Calculated properties

Within r²SCAN ΔSCF on r²SCAN+rVV10 geometries, a surface Ru atom (bonded to 9 Ru, and to C and Si of the adsorbate; 0.2 Å above the adsorbate-free surface's top heavy atom) beside reacted SiMe3(NHSiMe3) (split into C5H16NSi2 (on Ru) and CH3 (on Ru)) on bare (0001)-oriented ruthenium surface (coverage 0.99 per nm²) (remark: its lab check passed, but had no case like this; other products may be lower) is found to have a Ru 3d5/2 binding energy (referenced to the Fermi level, calibrated to one measured line) of 279.76 eV, a Ru 3d5/2 binding energy shift relative to the substrate peak of -0.23 eV, an initial-state contribution to the substrate-referenced ruthenium 3d5/2 binding-energy shift of -0.27 eV and a final-state contribution to the Ru 3d5/2 core-level shift relative to the substrate peak of 0.04 eV.